Computed values

gaseous NiF, name: nickel monofluoride by ωB97M-V//ωB97X-D3(BJ) (remark: not checked against measurements) -> vertical IP 9.35 eV, adiabatic IP 9.22 eV
Heusler Ni2TaAl by RPBE (remark: not checked against measurements; the lattice has imaginary phonons at 295 K in one or more functionals) -> ρλ at constant λ 12.3 ×10⁻¹⁶ Ω m²
ZnMe2 adsorbed on bare β-Ga2O3(010), coverage 0.73 per nm², intact by r2SCAN+rVV10 (remark: the surface is metastable, as it has a lower form; at best metastable, as a reacted form is lower in r2SCAN+rVV10) -> Bader charge on the adsorbate (net, positive for electron loss) 0.32 e, vacuum-level change caused by the adsorbate -0.86 eV
Ge(001) 2×1 surface with the first layer replaced by Si, without co-adsorbates, reaction Cl* + H* → HCl(g) (recombinative desorption) at the two atoms of one dimer (Si-Cl and Si-H), 2.56 nm² cell by r2SCAN+rVV10 -> zero-point vibrational contribution to the energy of reaction to the separated products -0.08 eV
IrAl in Pm-3m, isolated [100] wire in vacuum, 0.48 nm in diameter,, 4 atoms per repeat, as Al2Ir2 by RPBE on rescaled r2SCAN geometries (remark: not checked against measurements) -> formation energy per atom relative to the parent bulk crystal at 0 K 1.667 eV/atom, effective surface energy γ_eff at 0 K (excess energy per nominal area) 2.32 J/m^2
clean (110) facet of Mo, reaction MoCl5 → MoCl4* + Cl* at a full inhibitor layer of acetone (bound by acetone → C3H5O* + ½ H2; 4.6 per nm²), less one molecule per cell,, 1.54 nm² cell, gas at 10 Pa by transition-state theory on r2SCAN+rVV10 (remark: not checked against measurements; from a constrained structure, not a true saddle; other bonds change too; the inhibitors move aside, over an unknown barrier; the product can fall back, so it assumes a further step that takes 1 s; with estimated vibrations) -> base-10 logarithm of the per-site net rate in s⁻¹ at 250 °C, assuming no competing reactions -5.0, base-10 logarithm of the per-site net rate in s⁻¹ at 400 °C, assuming no competing reactions -3.9, base-10 logarithm of the per-site net rate in s⁻¹ at 550 °C, assuming no competing reactions -3.2
an N vacancy near the interface of Si3N4 on the polar faces of Al0.25Ga0.75N, 3.3 Å into the Al0.25Ga0.75N from interface 2, the N face, (000-1), of Al0.25Ga0.75N against Si3N4, at a site bonded to 1 Al + 3 Ga by HSE06 (remark: one site in one model) -> net spin magnetic moment in charge state +1 0.00 Bohr magnetons, shortest Ga-Ga distance across the vacancy in charge state +1 3.01 angstrom
fcc Cu(111) / Ca-terminated CrB-type CaSi(010) junction, listed from the bottom up, matched at 6:2 surface cells, strained by up to 1.9%, close-packed rows parallel by r2SCAN + Landauer transport (remark: this method missed its lab check on sharp joins of pure metals; an idealized interface; sensitive to the cell, as the crystal has few channels; a lower structure may exist) -> area-specific resistance 7.22 fΩ m², average electron reflection coefficient, incident from the bottom Cu 91.4 %, average electron reflection probability on incidence from the upper CaSi 46.5 %, conductance per area from the Landauer formula 0.09556 ×10¹⁵ S/m²
amorphous oxide with a metal composition of In:Ga:Zn = 3:2:1, In atom (with a share of the trapped electrons; neighbours O at 2.13, 2.20, 2.22, 2.28 and 2.59 Å; nearest metal In at 2.87 Å; 2.07 Å from the defect) at an O vacancy (charge 0; the missing O was bonded to 2 In and 2 Ga; nearest metals In at 2.1 Å, In at 2.1 Å, Ga at 2.1 Å, Ga at 2.4 Å and In at 3.5 Å) by r2SCAN ΔSCF (remark: not checked against measurements; a learned potential made the glass) -> core-electron binding energy shift ΔCEBE of In 3d from the In mean in the defect-free film -0.50 eV
amorphous InGaZnO4 of low density (5.53 g/cm³), O atom (bonded to 2 Ga and 2 Zn at 1.82 to 2.09 Å), defect-free, quenched sample 3 by LAK on r2SCAN geometries (remark: such values missed their lab check; a learned potential made the glass; the sign means little, as η is near 1) -> nuclear quadrupole coupling constant C_Q of ¹⁷O -2.58 MHz
dissociation of aqueous [Ni(OH)2(H2O)4] into H⁺ and [Ni(OH)3(H2O)3]⁻ by ωB97M-V/SMD//B3LYP-D4 with no outer waters and a literature proton hydration energy (remark: this method missed its lab check; the method's mean absolute error on like measurements is 4.1 log units) -> acid ionization constant (pK_a) at 25 °C 15.5, ΔrG⦵(25 °C) 88.6 kJ/mol
reaction Rh(acac)* → Rh* + acac* on Rh(211), acac: acetylacetonate by r2SCAN+rVV10//rev-vdW-DF2 (remark: this method puts whole depositions too far uphill; the slab's lower magnetic state isn't used) -> reaction energy at infinite separation of the adsorbed species 0.03 eV
OH-terminated amorphous Al2O3 (7.2 OH nm⁻²), reaction OH* + PhPO3H2 → C6H6O3P* + H2O (PhPO3H2 = phenylphosphonic acid), 1.11 nm² cell, gas at 10 Pa by transition-state theory on optB88-vdW//r2SCAN+rVV10 (remark: r2SCAN+rVV10 missed its lab check on sticking probabilities; includes a surface proton's move; one patch of a glass that a learned potential made; the slab has a lower form; with estimated vibrations) -> base-10 logarithm of the per-site net rate in s⁻¹ at 150 °C, assuming no competing reactions 3.7, base-10 logarithm of the per-site net rate in s⁻¹ at 250 °C, assuming no competing reactions 4.3, base-10 logarithm of the per-site net rate in s⁻¹ at 350 °C, assuming no competing reactions 4.2, base-10 logarithm of the per-site net rate in s⁻¹ at 450 °C, assuming no competing reactions 4.2
bare Ru(0001), reaction [C4H9S]* + Ru(dmpd)2 → dmpd* + [C4H9S]Ru(dmpd) (Ru(dmpd)2 = bis(2,4-dimethylpentadienyl)ruthenium) at a full inhibitor layer of butanethiol (bound by BuSH → C4H9S* + ½ H2; 5.7 per nm²), less one molecule per cell,, 1.57 nm² cell, gas at 10 Pa by transition-state theory on rev-vdW-DF2//r2SCAN+rVV10 (remark: not checked against measurements; from a constrained structure, not a true saddle; the final products' energy is unknown; with estimated vibrations) -> base-10 logarithm of the per-site net rate in s⁻¹ at 150 °C, assuming no competing reactions -71.9, base-10 logarithm of the per-site net rate in s⁻¹ at 250 °C, assuming no competing reactions -58.7, base-10 logarithm of the per-site net rate in s⁻¹ at 350 °C, assuming no competing reactions -49.7
alpha-quartz SiO2 in P3221, interstitial H, charge 0, spin 1/2, about C2 symmetry, nucleus: O with 2 Si at 1.61 Å, 2.31 Å from the atom with the most spin, mean of 2 alike by r2SCAN on HSE06 geometries (remark: this charge is never the stable one; in a test radical the isotropic part was over 25% off the all-electron value) -> ¹⁷O isotropic hyperfine coupling constant -34.8 MHz, b(¹⁷O) in A∥ = a + 2b -4.99 MHz
reaction Si2* → 2 Si* on Ni/Si-terminated NiSi(111) by r2SCAN+rVV10//rev-vdW-DF2 (remark: not checked against measurements; an adsorbate's atoms are at most weakly bonded to each other) -> reaction energy at infinite separation of the adsorbed species -0.74 eV